{"compound": "CaAg4P2", "space_group": "P42/mnm", "system": "(001) surface, 6.1 Å film", "method": "hybrid DFT (HSE06)", "E_vac − EF [eV]": 4.72}
{"compound": "L12 Mn3Ge", "space_group": "Pm-3m, cubic", "system": "manganese-site tin, 1 out of 24", "method": "r2SCAN+rVV10", "energy of substitution [eV]": 1.00}